r2SCAN predicts that a Zn atom (bonded to 4 O; 3.24 Å from the defect) at an O vacancy holding two H (charge 0; as two H on metals; the missing O was bonded to 2 In, 1 Ga and 1 Zn; nearest metals Ga at 2.1 Å, In at 2.2 Å, Zn at 2.3 Å, In at 2.5 Å and Zn at 3.2 Å) in amorphous InGaZnO$_{4}$ (remark: not checked against measurements; a learned potential made the glass; with the core hole its sign may differ) has an initial-state Zn 1s binding-energy shift (relative to its element's mean in the defect-free film) of -0.07 eV and an initial-state Zn 1s binding-energy shift (relative to the same atom without the defect) of -0.13 eV.